Computed values

With ωB97X-D3(BJ), we obtain for the silyl-transfer reaction VOCl₃ + Si₂Cl₆ → VO(SiCl₃)Cl₂ + SiCl₄ in the gas phase an activation entropy ΔS‡ at 298 K and 1 bar for the singlet pathway from isolated reactants of -195.9 J/(mol K) and a change in zero-point energy on going from the free reactants to the singlet transition state of 2.2 kJ/mol.